Calculated properties

1. Sc4C3 (I-43d): r2SCAN+rVV10 Debye average elastic wave velocity (vm) 4.85 km s⁻¹, maximum sound velocity over all directions 7.79 km s⁻¹, lowest elastic wave velocity along any direction 4.19 km s⁻¹, Zac (polycrystalline) 29.3 MRayl, Cahill minimum thermal conductivity κ_min at 300 K 1.28 W/(m·K)
2. BiNa5O5 (C2/m): r2SCAN Debye average elastic wave velocity (vm) 3.42 km s⁻¹, maximum sound velocity over all directions 6.08 km s⁻¹, lowest elastic wave velocity along any direction 2.38 km s⁻¹, Zac (polycrystalline) 23.5 MRayl, Cahill minimum thermal conductivity κ_min at 300 K 0.99 W/(m·K)